cesium gallium uranium sulfide Cs3GaU3S8 in #166 | HSE06 | calculated smallest direct gap 1.37 eV